DFT results

When C6H4Cl4GaNSTe in P-1 is calculated with r2SCAN+rVV10, the mean Bader basin volume (N) is 13.6 Å³, the mean Bader basin volume (H) is 6.3 Å³, the mean Bader basin volume (Ga) is 10.7 Å³, the mean Bader basin volume (C) is 10.6 Å³, the mean Bader basin volume (Te) is 27.7 Å³ and the mean Bader basin volume (S) is 26.4 Å³. We ran r²SCAN on Y8P3NS4 in R-3m, No. 166 and found that its electrons per atom (filled shells, S 3p) is 4.7 and its band centre from the Fermi level (filled shells, S 3p) is -5.06 eV. We ran r²SCAN on GaRhRuSc in Pmmm, No. 47 and found that its calculated band gap is 0.0 eV. When WLaN3 in Pmc2_1, No. 26 is calculated with r2SCAN with spin–orbit coupling, the valence spin splitting is 0.00 meV, the conduction spin splitting is 10 meV and the conduction spin splitting coefficient α is 0.22 eV Å. When CuSb6O8(SO4)2 in P-1 is calculated with r2SCAN+rVV10, the elastic constant (C24) is -5.2 GPa, the elastic constant (C25) is 3.5 GPa, the elastic constant (C26) is -7.3 GPa, the elastic constant (C34) is 2.4 GPa, the elastic constant (C35) is -1.9 GPa and the elastic constant (C36) is 3.3 GPa. We ran r2SCAN+U+rVV10 on VTl2HCl6 in P2_1/c, No. 14 and found that its sizes of spin moments (with spin-orbit coupling, V) is 1.76 μB and its net spin moment (with spin-orbit coupling) is 2.00 μB per formula unit. We ran r²SCAN on Zr3TlIn2 in P4/mmm and found that its mean Bader charge (Zr) is 0.91 e, its mean Bader charge (Tl) is -0.96 e and its mean Bader charge (In) is -0.88 e. When Sc4As3Te in P6_3/mmc, No. 194 is calculated with r²SCAN, the permittivity at 633 nm (ε1) is 9.6 and the permittivity at 633 nm (ε2) is 8.9. We ran r²SCAN on IrCrSc2O8 in Cmmm, No. 65 and found that its states at Fermi level with spin-orbit coupling is 0.08 per eV per atom and its cohesive energy with spin-orbit coupling is 5.71 eV/atom. When Np3CdCs2S8 in Cm, No. 8 is calculated with r2SCAN+rVV10 shifted to the HSE06 gap, the refractive index at 589 nm (perpendicular to the ab plane) is 2.09, the refractive index at 589 nm (along a) is 2.44 and the refractive index at 589 nm (along b) is 2.45. We ran r²SCAN on Ir3Ca3Ge8 in C2/m, No. 12 and found that its nearest neighbours (Ir–Ge) is 2.44 Å and its nearest neighbours (Ca–Ge) is 3.02 Å. When Zn3LaAs3 in P6_3/mmc, No. 194 is calculated with r²SCAN, the distance to the next valence band is 0.00 eV.